When H2 adsorbed on amorphous TiO2 with 4.1 OH per nm², carrying the product of O-H* + Ru(tmm)(CO)3 → O-Ru(CO)3(tmm·H)* (1.46 nm² cell) is calculated with r²SCAN+rVV10 (remark: one patch of a glass that a learned potential made), the shortest hydrogen–titanium distance, from the molecule to the surface is 2.74 Å and the net Bader charge on the adsorbed molecule is 0.00 e.